First-principles data

TaPd9Sb2 [P4/mmm], Zn substituting for Pd (site 1 of 4), 5.56% Zn by MS-B86bl -> density of states within about 0.4 eV of the Fermi level 0.598 states/eV per atom
TaSn2PtSe8 [P3m1], Ga substituting for Sn (site 2 of 2), 25% Ga by rev-vdW-DF2 -> density of states within about 0.4 eV of the Fermi level 0.367 states/eV per atom
TiTaC2 [I41/amd], N substituting for C, 1 in 16 by DFT (LDA) -> density of states within about 0.4 eV of the Fermi level 0.285 states/eV per atom
Mn3CuSn2S8 [R3m] by DFT-PBEsol -> density of states within about 0.4 eV of the Fermi level 0.536 states/eV per atom, spin polarisation near the Fermi level -2.60 %, largest spin moment on one atom 1.607 μB
rutile RuO2, Mn_{Ru}, sublattice concentration 1/8 by DFT-r2SCAN (remark: doubtful: the cells may be in different spin or electronic states, so their differences needn't come from the stated change) -> density of states within about 0.4 eV of the Fermi level 0.428 states/eV per atom, net spin moment of the cell 0.970 μB
ZrPdIn2 [P4/mmm] by SCAN+rVV10 -> density of states within about 0.4 eV of the Fermi level 0.418 states/eV per atom
KRuO3 [R-3], neutral V_{Ru}, 70 atoms per supercell by HISS (remark: doubtful: the cells may differ in a second way, such as a distortion that only some of them made, so their differences needn't come from the stated change) -> density of states within about 0.4 eV of the Fermi level 0.145 states/eV per atom
HfNbNiGe2 [C2/m] by SOGGA -> density of states within about 0.4 eV of the Fermi level 0.507 states/eV per atom
NiCu2Al2 [R3m], neutral Cu_{Al} (next to 6 Al and 6 Cu), 35 atoms per supercell by DFT-r2SCAN -> density of states within about 0.4 eV of the Fermi level 0.453 states/eV per atom
Ti3N [R-3c], neutral Ti_{i}, 32 atoms per supercell by DFT-HSE06 -> density of states within about 0.4 eV of the Fermi level 0.482 states/eV per atom
Ta2Mo3Fe [R-3m] by MS1 -> density of states within about 0.4 eV of the Fermi level 0.896 states/eV per atom, spin polarisation near the Fermi level 10.23 %, largest spin moment on one atom 2.302 μB
Ca2Cu7Al3 [P2/m], neutral V_{Ca}, 24 atoms per supercell by DFT-PBEsol -> density of states within about 0.4 eV of the Fermi level 0.444 states/eV per atom